First-principles data

KMnFeAs₂ in I4̄m2, No. 119 | r2SCAN | density ρ: 4.37 g/cc | crystal binding energy relative to isolated atoms: 3.41 eV atom⁻¹
SrZnBi₂ in I4/mmm, No. 139, treated as non-magnetic | r2SCAN | density ρ: 7.90 g/cc | crystal binding energy relative to isolated atoms: 2.49 eV atom⁻¹ | density of states at the Fermi energy: 0.16 per eV per atom
KAsTe₂ in R3̄m, No. 166 | r²SCAN+rVV10 | density ρ: 4.83 g/cc | decomposition energy ΔE_d (compound minus competing phases): 68 meV per atom | crystal binding energy relative to isolated atoms: 2.72 eV atom⁻¹
TlHgI₃ in Pnma, No. 62 | r²SCAN+rVV10 | density ρ: 6.86 g/cc | decomposition energy ΔE_d (compound minus competing phases): 17 meV per atom | crystal binding energy relative to isolated atoms: 1.98 eV atom⁻¹
BeCrMoO₇ in P1, No. 1 | r2SCAN | density ρ: 2.75 g/cc | decomposition energy ΔE_d (compound minus competing phases): 31 meV per atom | crystal binding energy relative to isolated atoms: 5.35 eV atom⁻¹
Ba7Ga2Sb6 in R3 | r2SCAN | density ρ: 5.37 g/cc | decomposition energy ΔE_d (compound minus competing phases): 8 meV per atom | crystal binding energy relative to isolated atoms: 3.50 eV atom⁻¹ [experiment: Ba7Ga2Sb6 (cubic): density 5.536 g/cm³ (120 K, calculated from X-ray cell)]
NdPdSn in P6̄2m, No. 189 | PBE | density ρ: 8.72 g/cc | decomposition energy ΔE_d (compound minus competing phases): -87 meV per atom | density of states at the Fermi energy: 0.36 per eV per atom
K₂HgF₆ in Fm3̄m, No. 225 | PBE | density ρ: 3.94 g/cc | decomposition energy ΔE_d (compound minus competing phases): -34 meV per atom | crystal binding energy relative to isolated atoms: 2.77 eV atom⁻¹
Ba₃In₂W₂O₁₂ in P4̄m2, No. 115 | r2SCAN | density ρ: 7.31 g/cc | decomposition energy ΔE_d (compound minus competing phases): 52 meV per atom | crystal binding energy relative to isolated atoms: 5.79 eV atom⁻¹
KCuO in I4/mmm | PBE | density ρ: 3.20 g/cc | crystal binding energy relative to isolated atoms: 3.49 eV atom⁻¹ [experiment: KCuO (KAgO type, I-4m2): density 3.27 g/cm³ (directly measured density)]
NaEuTiO₄ in Cmcm, No. 63 | r2SCAN | density ρ: 4.69 g/cc | decomposition energy ΔE_d (compound minus competing phases): 69 meV per atom | crystal binding energy relative to isolated atoms: 5.72 eV atom⁻¹
Ti₂RuAl in Fm3̄m, No. 225 | PBEsol | density ρ: 6.24 g/cc | density of states at the Fermi energy: 0.99 per eV per atom